First-principles data

According to a fit to the RPA's screening (on r2SCAN's bands), RbAlSiS4 (space group I-4) has a range-separation parameter μ of 1.20 Å⁻¹. At the a fit to the RPA's screening (on r2SCAN's bands) level, LiTl2LuF6 (space group Fm-3m) shows a range-separation parameter μ of 1.31 Å⁻¹. According to a fit to the RPA's screening (on r2SCAN's bands), LiSrN (space group P42/mmc) has a range-separation parameter μ of 1.18 Å⁻¹. At the a fit to the RPA's screening (on r2SCAN's bands) level, Rb2CaCdBr6 (space group Fm-3m) shows a range-separation parameter μ of 1.18 Å⁻¹. According to a fit to the RPA's screening (on r2SCAN's bands), YBS3 (space group Pna21) has a range-separation parameter μ of 1.32 Å⁻¹. According to a fit to the RPA's screening (on r2SCAN's bands), InSiSe3 (space group R-3) has a range-separation parameter μ of 1.21 Å⁻¹. At the a fit to the RPA's screening (on r2SCAN's bands) level, MgGe2Se3 (space group P-3m1) shows a range-separation parameter μ of 1.22 Å⁻¹. At the a fit to the RPA's screening (on r2SCAN's bands) level, KSr2ScSe4 (space group Cmmm) shows a range-separation parameter μ of 1.20 Å⁻¹. According to a fit to the RPA's screening (on r2SCAN's bands), BaSO4 (space group Pnma) has a range-separation parameter μ of 1.42 Å⁻¹. According to a fit to the RPA's screening (on r2SCAN's bands), Na2Be4SiP2 (space group I4/mmm) has a range-separation parameter μ of 1.20 Å⁻¹. According to a fit to the RPA's screening (on r2SCAN's bands), KSrCl3 (space group R3c) has a range-separation parameter μ of 1.25 Å⁻¹. According to a fit to the RPA's screening (on r2SCAN's bands), Cs2K3AgAs2 (space group R3m) has a range-separation parameter μ of 1.11 Å⁻¹. According to a fit to the RPA's screening (on r2SCAN's bands), chalcopyrite MgSiP2 (space group I-42d) has a range-separation parameter μ of 1.20 Å⁻¹. At the a fit to the RPA's screening (on r2SCAN's bands) level, Lu4W3Mo3O24 (space group C2) shows a range-separation parameter μ of 1.41 Å⁻¹. According to a fit to the RPA's screening (on r2SCAN's bands), LiGaSnSe4 (space group I-4) has a range-separation parameter μ of 1.17 Å⁻¹. At the a fit to the RPA's screening (on r2SCAN's bands) level, Ra2IBr3 (space group Pmn21) shows a range-separation parameter μ of 1.22 Å⁻¹. According to a fit to the RPA's screening (on r2SCAN's bands), LiCaH3 (space group R-3c) has a range-separation parameter μ of 1.25 Å⁻¹. According to a fit to the RPA's screening (on r2SCAN's bands), TlCaI3 (space group Cmcm) has a range-separation parameter μ of 1.16 Å⁻¹. At the a fit to the RPA's screening (on r2SCAN's bands) level, K2Li2TiS4 (space group P42/mcm) shows a range-separation parameter μ of 1.22 Å⁻¹. According to a fit to the RPA's screening (on r2SCAN's bands), AgHgAsS3 (space group Cc) has a range-separation parameter μ of 1.28 Å⁻¹. According to a fit to the RPA's screening (on r2SCAN's bands), Na2LiGaP2 (space group P-4m2) has a range-separation parameter μ of 1.16 Å⁻¹. According to a fit to the RPA's screening (on r2SCAN's bands), TlBSe3 (space group Cc) has a range-separation parameter μ of 1.19 Å⁻¹. At the a fit to the RPA's screening (on r2SCAN's bands) level, spinel Lu2MgSe4 shows a range-separation parameter μ of 1.22 Å⁻¹. According to a fit to the RPA's screening (on r2SCAN's bands), NaGe3P3 (space group Pmc21) has a range-separation parameter μ of 1.18 Å⁻¹. At the a fit to the RPA's screening (on r2SCAN's bands) level, Cs2PoBr6 (space group Fm-3m) shows a range-separation parameter μ of 1.16 Å⁻¹. At the a fit to the RPA's screening (on r2SCAN's bands) level, TlInCl2 (space group Pnma) shows a range-separation parameter μ of 1.18 Å⁻¹. At the a fit to the RPA's screening (on r2SCAN's bands) level, frankdicksonite (BaF2) shows a range-separation parameter μ of 1.39 Å⁻¹. At the a fit to the RPA's screening (on r2SCAN's bands) level, Be4In3Al5S16 (space group P-4) shows a range-separation parameter μ of 1.25 Å⁻¹. According to a fit to the RPA's screening (on r2SCAN's bands), NaBeN (space group P63/mmc) has a range-separation parameter μ of 1.31 Å⁻¹. At the a fit to the RPA's screening (on r2SCAN's bands) level, CaSO4 (space group I41/amd) shows a range-separation parameter μ of 1.48 Å⁻¹. According to a fit to the RPA's screening (on r2SCAN's bands), ZnAlPS (space group R3) has a range-separation parameter μ of 1.18 Å⁻¹. According to a fit to the RPA's screening (on r2SCAN's bands), Li2BaAs2 (space group I4/mmm) has a range-separation parameter μ of 1.18 Å⁻¹.